DFT results

SiO2 on the polar faces of 4H-SiC, C atom (bonded to 1 H at 1.09 Å and 3 Si at 1.86 to 1.87 Å; bonded to the added H; 3.9 Å into the 4H-SiC from the interface at the Si face (0001) of 4H-SiC) at a Si vacancy with added 2 H (charge 0; 3.0 Å into the 4H-SiC from the interface at the Si face (0001) of 4H-SiC) in a stack; HSE06 (remark: one small model of the interface); IAO partial charge on C in the ground state -0.99 e